First-principles data

- antipolar orthorhombic (Pbca) Hf0.5Zr0.5O2 with Al on 6.25% of the cation sites, Si on 3.12% of the cation sites and compensating vacancies on 1.56% of the O sites, stress-free, one quasi-random Zr15Hf14Al2SiO63 cell: r2SCAN+rVV10 effective CN of Si 4.0, average bond length lav of Si 1.661 Å, effective CN of O 3.2, average bond length lav of O 2.090 Å
- monoclinic (P21/c) ZrO2 with Si on 6.25% of the cation sites and Sn on 6.25% of the cation sites, stress-free, one quasi-random Zr28Si2Sn2O64 cell: r2SCAN+rVV10 (remark: the monoclinic phase is strongly distorted; a more distorted form of the stress-free monoclinic phase is lower) effective CN of Si 4.8, average bond length lav of Si 1.774 Å, effective CN of Zr 6.3, average bond length lav of Zr 2.124 Å, effective CN of Sn 6.2, average bond length lav of Sn 2.089 Å
- Si:Hf0.5Zr0.5O2, tetragonal P42/nmc, 6.25% cation-site substitution with 3.12% O-site vacancies that are not charge-compensated, σ = 0, single SQS configuration, Hf15Zr15Si2O62: r2SCAN+rVV10 (remark: the tetragonal cell is distorted, and is tetragonal only on average) effective CN of Si 3.5, average bond length lav of Si 1.706 Å, effective CN of Hf 6.4, average bond length lav of Hf 2.121 Å, effective CN of Zr 6.3, average bond length lav of Zr 2.141 Å
- monoclinic (P21/c) Hf0.5Zr0.5O2 where Al and Si occupy 12.5% and 6.25% of the cation sites and compensating vacancies occupy 3.12% of the O sites, σ = 0, single SQS configuration, Hf13Zr13Al4Si2O62: r2SCAN+rVV10 effective CN of Si 4.0, average bond length lav of Si 1.649 Å, effective CN of O 2.8, average bond length lav of O 2.019 Å
- ZrO2:Si (Pca2₁, Si on 6.25% of cation sites), σ = 0, single SQS configuration, Zr30Si2O64: r2SCAN+rVV10 effective CN of Si 4.8, average bond length lav of Si 1.736 Å, effective CN of Zr 6.4, average bond length lav of Zr 2.131 Å, effective CN of O 3.0, average bond length lav of O 2.083 Å
- (001)-oriented TiO2/SiO2 superlattice in the rutile structure, 3 and 3 cation planes in turn, stress-free, space group Amm2: r2SCAN+rVV10 (remark: not checked against measurements) effective coordination number (ECN) of silicon 5.8, greatest distance of any Si atom from its ideal site 0.10 Å, greatest distance of any O atom from its ideal site 0.21 Å
- Si-doped m-HfO2 (P21/c), 6.25 cat% Si, in-plane lattice fixed to the polar phase's (001) plane at +1% biaxial strain, most stable orientation of this phase, one Hf30Si2O64 special quasirandom structure: r2SCAN+rVV10 effective CN of Si 4.5, average bond length lav of Si 1.727 Å, effective CN of Hf 6.5, average bond length lav of Hf 2.111 Å, effective CN of O 3.1, average bond length lav of O 2.068 Å
- Hf0.5Zr0.5O2:Si (Pca2₁, Si on 6.25% of cation sites), in-plane lattice fixed to the polar phase's (001) plane at +1% biaxial strain, most stable orientation of this phase, one Hf15Zr15Si2O64 special quasirandom structure: r2SCAN+rVV10 effective CN of Si 4.8, average bond length lav of Si 1.736 Å, effective CN of Hf 6.2, average bond length lav of Hf 2.115 Å, effective CN of Zr 6.4, average bond length lav of Zr 2.134 Å
- monoclinic (P21/c) ZrO2 with Si on 3.12% of the cation sites and uncompensated vacancies on 1.56% of the O sites, stress-free, one quasi-random Zr31SiO63 cell: r2SCAN+rVV10 effective CN of Si 4.8, average bond length lav of Si 1.773 Å, effective CN of Zr 6.5, average bond length lav of Zr 2.135 Å, effective CN of O 3.3, average bond length lav of O 2.114 Å
- Si/Ti co-doped tetragonal ZrO2 (P42/nmc) with 6.25% Si and 6.25% Ti on the cation sites, σ = 0, single SQS configuration, Zr28Si2Ti2O64: r2SCAN+rVV10 (remark: the tetragonal cell is distorted, and is tetragonal only on average) effective CN of Si 4.0, average bond length lav of Si 1.664 Å, effective CN of Zr 6.3, average bond length lav of Zr 2.132 Å, effective CN of Ti 5.8, average bond length lav of Ti 1.994 Å
- Pbca HfO2 doped with 6.25% Si on the cation sublattice plus 3.12% uncompensated vacancies on the O sublattice, σ = 0, single SQS configuration, Hf30Si2O62: r2SCAN+rVV10 effective CN of Si 3.2, average bond length lav of Si 1.772 Å, effective CN of Hf 6.7, average bond length lav of Hf 2.128 Å, effective CN of O 3.2, average bond length lav of O 2.097 Å
- Si-doped m-HfO2 (P21/c), 12.5 cat% Si, σ = 0, single SQS configuration, Hf28Si4O64: r2SCAN+rVV10 (remark: the monoclinic phase is strongly distorted) effective CN of Si 4.4, average bond length lav of Si 1.704 Å, effective CN of Hf 6.3, average bond length lav of Hf 2.109 Å, effective CN of O 2.7, average bond length lav of O 2.011 Å